## ScInCd2Al2O8 (Pm)
r2SCAN results
remark: doubtful: it includes the strain energy of another functional's geometry
ΔE$_{mix}$ vs. R3m ScCdAlO$_4$ and R3m InCdAlO$_4$: 10.82 meV per atom